Computed values

crystal; space group; theory; result
Fe3GaLi4O8; R-3m; r2SCAN+U; volume per atom 9.1 Å3/atom
BeH4Mg; I-4; DFT-r2SCAN; "crystallographic density Dx 0.93 g/cm3; energy relative to competing phases 35 meV/atom; cohesive energy per atom 2.62 eV per atom"